Computed values

compound, case, functional, remark, initial-state contribution to the O 1s binding energy shift from the average over O atoms in the defect-free film [eV], "O 1s BE shift (initial state only, same atom, defective minus pristine) [eV]"
amorphous oxide with a metal composition of In:Ga:Zn = 4:2:3, "O atom (bonded to 2 In and 2 Zn; 3.31 Å from the defect) at interstitial H (charge +1; as a hydroxyl; nearest metals Zn at 2.3 Å, Zn at 2.4 Å, Zn at 2.8 Å, In at 2.9 Å and Zn at 2.9 Å)", DFT (r2SCAN), "not checked against measurements; a learned potential made the glass; without the cell's charged background, about 0.2 eV higher per unit of positive charge; with the core hole its sign may differ", -0.35, 0.33
amorphous InGaZnO4, "O atom (bonded to 1 In, 1 Ga and 2 Zn; 3.62 Å from the defect) at an O vacancy (charge +2; the missing O was bonded to 1 In, 1 Ga and 1 Zn; nearest metals Zn at 2.3 Å, In at 2.6 Å, Ga at 2.7 Å, Zn at 3.2 Å and In at 3.4 Å)", DFT (r2SCAN), "not checked against measurements; a learned potential made the glass; without the cell's charged background, about 0.2 eV higher per unit of positive charge; with the core hole its sign may differ", 0.11, 0.02
amorphous oxide with a metal composition of In:Ga:Zn = 2:1:2, "O atom (bonded to 1 In and 3 Zn; 3.06 Å from the defect) at an O vacancy (charge +2; the missing O was bonded to 2 In and 2 Zn; nearest metals Zn at 1.8 Å, In at 2.3 Å, Zn at 2.9 Å, In at 2.9 Å and Zn at 3.2 Å)", DFT (r2SCAN), "not checked against measurements; a learned potential made the glass; without the cell's charged background, about 0.2 eV higher per unit of positive charge; with the core hole its sign may differ", 0.17, 0.30
amorphous InGaO_x (In/Ga = 1/1), "O atom (bonded to 1 In and 2 Ga; 2.87 Å from the defect) at an O vacancy holding two H (charge 0; as two H on metals; the missing O was bonded to 2 In and 1 Ga; nearest metals Ga at 1.9 Å, In at 2.1 Å, In at 2.2 Å, Ga at 3.6 Å and In at 3.7 Å)", DFT (r2SCAN), not checked against measurements; a learned potential made the glass; with the core hole its sign may differ, 0.02, -0.03